Simulation summary

We ran rev-vdW-DF2 on cyclic CH(O)CHCHCHCHCH adsorbed on the W(110) surface and found that its smallest bond length between O of the adsorbate and W of the surface is 2.12 Å, its smallest bond length between C of the adsorbate and W of the surface is 2.18 Å, its length of the O–C bond in the adsorbed state is 1.49 Å and its length of the longest C-C bond within the adsorbed species is 1.52 Å.